Calculated properties

1. Ga2Si2P3Br3, two-dimensional crystal: PBEsol (remark: doubtful) ionization energy 5.9 eV
2. Sb5P, two-dimensional crystal: r2SCAN (remark: doubtful: it relaxed to a cell whose proportions differ from the given one's by over 8%) ionization energy 4.3 eV
3. USbAsO6, two-dimensional crystal: HSE06 (remark: doubtful) ionization energy 6.9 eV
4. ScGeBiTe4, two-dimensional crystal, +0.5% biaxial strain in its plane: mTASK (remark: doubtful) ionization energy 6.0 eV
5. CdSn5O6, sheet: PBEsol (remark: doubtful) ionization energy 4.8 eV
6. plutonium triiodide, two-dimensional crystal: LDA+U+SOC ionization energy 5.7 eV
7. GeBiSbTe4, two-dimensional crystal, +2.4% biaxial strain in its plane: HSEsol (remark: doubtful) ionization energy 5.7 eV
8. PbFI, two-dimensional crystal, +2% uniaxial strain in its plane, at right angles to a shortest lattice vector: LDA ionization energy 6.7 eV
9. Sn2SeTe, sheet, +2% biaxial strain in its plane: HSE12s ionization energy 4.8 eV
10. Cd4Se3Te, sheet: HSEsol (remark: doubtful) ionization energy 4.8 eV
11. Sn2SSe, two-dimensional crystal: SCAN ionization energy 4.4 eV
12. lead iodide, two-dimensional crystal, -1% biaxial strain in its plane: HSE06@PBE ionization energy 6.8 eV